We ran vdW-DF-cx on trigonal BaHfPd2Sb2 (P-3m1) and found that its N(E) within ~0.2 eV of E_F is 0.360 states/eV per atom.
We ran PBEsol on tetragonal Na2ZnSiSe4 (I-4) and found that its atomic volume is 25.1 Å3/atom.